## In₄O₄SeS (space group P6̄m2), -0.5% (0001) biaxial strain
DFT (PBEsol) results
ΔE vs. the undeformed cell: 0.584 meV/atom
mean biaxial stress (tension positive): -0.976 GPa

## Ba₂ZrTiO₆ (space group P4/mmm), +1.5% [001] uniaxial strain
PET-OMat-S+D3(BJ) (machine-learned potential) results
ΔE vs. the undeformed cell: 1.753 meV/atom
uniaxial normal stress (compression negative): 2.149 GPa